Computed values

one-shot HSE06 on r2SCAN+rVV10 orbitals and geometries predicts that a free-standing (100) film of 8 cation layers cut from tetragonal (P42/nmc) HfO2 (indexed on a 3.6 × 3.6 × 5.2 Å cell, at -1.5% biaxial strain, bare) (remark: not checked against measurements) has an energy of the equally strained crystal that it was cut from relative to the bulk monoclinic (P21/c) phase without strain of 173.7 meV per cation.

r2SCAN+rVV10 predicts that a free-standing cubic (P4̄3m) ZrO₂(111) slab with 5 cation layers (at -6% biaxial strain, bare, held to its symmetry) (remark: not checked against measurements) has an energy of the equally strained crystal that it was cut from relative to the bulk monoclinic (P21/c) phase without strain of 269.9 meV per cation.

r2SCAN+rVV10 gives a free-standing (111) film of 5 cation layers cut from polar orthorhombic (Pca21) Hf0.5Zr0.5O2 (polar axis c, Hf and Zr in alternate planes, at -1.5% biaxial strain, bare) (remark: not checked against measurements) an energy of the equally strained crystal that it was cut from relative to the bulk monoclinic (P21/c) phase without strain of 58.1 meV per cation and a vacuum level at the polarization's positive face minus that at its negative face of -2.16 eV.